First-principles data

outward diffusion of H at the Mo/Si-terminated tetragonal MoSi2(110) surface, the most weakly bound atom of an adsorbed layer of 9.3 H atoms/nm² (5 per cell), with the others left on the surface, from its most stable site up to 2.15 Å deep to that on the surface, no tunneling; r2SCAN+rVV10 + harmonic transition-state theory on rescaled rev-vdW-DF2 geometries and vibrations (remark: not checked against measurements); log₁₀(k/s⁻¹) at 200 °C: 10.7; log₁₀(k/s⁻¹) at 300 °C: 11.2; log₁₀(k/s⁻¹) at 400 °C: 11.5